Relaxed structures from a DFT study of La on Zr's site next to interstitial H in HfZrO4 (Pc); polar orthorhombic phase, Hf and Zr in alternate (001) planes

They can include metastable forms, forms that only their symmetry keeps from distorting, and reference structures, such as a clean host or a free molecule. Many lattices were held, and may come from another functional. Learned potentials proposed many of the starting structures, and made any amorphous part.

A supercell with the defect (1 H, 24 Hf, 1 La, 96 O and 23 Zr atoms, charge -1, net moment 1 μB), relaxed in HSE06:
145
Lattice="-5.2731 -10.1022 5.0861 -5.25 5.0511 -10.1482 5.2808 -5.0511 -10.1641" pbc="T T T"
Zr -0.14 -1.191 -17.751
O -1.381 -4.88 -16.481
O -1.388 0.181 -16.477
O -0.69 -2.189 -15.933
Hf -2.441 -6.244 -15.231
Hf 0.205 -3.881 -15.232
Hf -2.416 -1.192 -15.193
O -3.854 -5.284 -13.967
O -1.251 -4.781 -13.99
O -3.761 -0.17 -13.952
O -1.163 0.185 -13.958
O -1.974 -7.266 -13.466
O -4.595 -7.953 -13.411
O -4.536 -2.912 -13.428
O 0.721 -2.866 -13.425
O -1.91 -2.158 -13.375
Zr -2.829 -8.917 -12.682
Zr -5.413 -6.239 -12.684
Zr -2.777 -3.914 -12.678
Zr 2.49 -3.874 -12.709
Zr -0.138 -1.186 -12.674
Zr -2.77 1.182 -12.684
Zr -0.292 -6.071 -12.606
O -4.038 -10.287 -11.4
O -1.408 -9.897 -11.42
O -4.017 -5.235 -11.409
O 1.287 -5.212 -11.389
O 3.909 -4.851 -11.427
O -3.978 -0.188 -11.412
O -1.381 0.215 -11.413
O -1.347 -4.689 -11.287
O -3.365 -7.894 -10.874
O -5.976 -7.249 -10.852
O -0.741 -7.233 -10.869
O -3.353 -2.837 -10.859
O 1.936 -2.838 -10.877
O -5.985 -2.28 -10.858
O -3.355 2.203 -10.86
O -0.662 -2.127 -10.813
O 1.853 -7.87 -10.603
Hf -2.426 -6.217 -10.154
Hf -2.424 -1.173 -10.158
Hf -2.439 -11.274 -10.147
Hf -5.073 -8.93 -10.138
Hf 0.181 -8.925 -10.093
Hf 2.826 -6.196 -10.127
Hf -5.054 -3.893 -10.129
Hf 0.223 -3.854 -10.121
Hf -5.068 1.154 -10.148
O -3.817 -10.275 -8.886
O -1.202 -9.929 -8.876
O -3.813 -5.236 -8.897
O 1.439 -5.233 -8.861
O -6.46 -4.878 -8.888
O 4.072 -4.871 -8.894
O -3.829 -0.183 -8.898
O -1.202 0.193 -8.9
O -1.185 -4.871 -8.843
O -6.464 0.195 -8.84
O -1.937 -7.233 -8.351
O -4.563 2.184 -8.352
O -1.934 -12.251 -8.323
O -4.558 -7.933 -8.335
O -7.199 -7.223 -8.337
O 3.343 -7.205 -8.308
O -4.552 -2.892 -8.306
O 0.719 -2.873 -8.313
O -7.183 -2.187 -8.335
O -1.931 -2.165 -8.334
O 0.658 -7.972 -8.227
Zr -0.15 -11.294 -7.605
Zr -2.773 -8.924 -7.6
Zr 2.484 -8.913 -7.604
Zr -5.412 -6.256 -7.628
Zr -0.161 -6.244 -7.575
Zr -8.057 -3.868 -7.607
Zr -2.757 -3.875 -7.61
Zr 2.49 -3.87 -7.593
Zr -5.42 -1.183 -7.599
Zr -0.148 -1.176 -7.623
Zr -2.787 1.196 -7.63
O -4.024 -5.242 -6.396
O -4.035 -0.17 -6.359
O -1.387 0.208 -6.371
O -4.024 -10.271 -6.33
O 1.239 -10.298 -6.329
O -1.397 -9.923 -6.33
O -9.287 -5.236 -6.319
O 1.229 -5.246 -6.317
O -6.663 -4.878 -6.344
O -1.417 -4.87 -6.311
O -0.708 -12.29 -5.78
O -3.35 -7.913 -5.778
O 1.934 -7.923 -5.76
O -0.727 -7.274 -5.79
O -5.98 -7.236 -5.787
O -8.629 -2.863 -5.803
O 1.931 -2.868 -5.782
O -5.996 -2.217 -5.818
O -0.716 -2.198 -5.822
O -3.35 2.205 -5.81
O -3.356 -2.865 -5.722
Hf -5.096 -3.942 -5.185
Hf 0.179 -13.982 -5.08
Hf -2.447 -11.273 -5.07
Hf -5.081 -8.925 -5.066
Hf 0.194 -8.947 -5.083
Hf -7.719 -6.229 -5.062
Hf 0.201 -3.881 -5.076
Hf -2.442 -1.119 -5.12
Hf -2.441 -6.249 -5.042
O -3.941 -5.325 -3.892
O -1.062 -5.014 -3.859
O -3.836 -10.292 -3.815
O -1.207 -9.919 -3.811
O -9.115 -5.246 -3.804
O -6.478 -4.837 -3.811
O -3.86 -0.148 -3.844
O -1.198 0.321 -3.844
O -1.89 -1.917 -3.357
O -1.941 -12.277 -3.258
O -7.199 -7.212 -3.268
O -4.783 -2.879 -3.266
O 0.668 -2.879 -3.264
O -4.583 -7.964 -3.226
O -1.943 -7.238 -3.235
H -5.533 -3.399 -2.933
Zr -0.157 -1.127 -2.573
Zr -2.783 -8.932 -2.525
Zr -0.099 -6.295 -2.498
Zr -5.409 -6.236 -2.532
La -2.651 -3.798 -2.482
O -4.039 -10.3 -1.255
O -1.409 -9.947 -1.263
O -4.1 -5.282 -1.173
O -1.272 -5.009 -1.141
O -0.8 -2.265 -0.805
O -3.345 -7.923 -0.706
O -6.007 -7.242 -0.705
Hf -2.454 -11.28 0.001
Hf -5.084 -8.903 -0.017
Hf -2.458 -6.254 0.039
O -3.848 -10.282 1.263
O -3.84 -5.243 1.306
O -4.554 -7.913 1.803
